Computed values

polar orthorhombic (Pca21) Hf0.5Zr0.5O2 with Ti on 12.5% of the cation sites, stress-free, one quasi-random Hf14Zr14Ti4O64 cell, uniform polarization reversal with oxygen crossing the cation planes, through Pbcm by r2SCAN+rVV10 → anion switching displacement relative to the cations (mean) 0.705 Å, average dynamical charge per anion along the switching path -2.03 e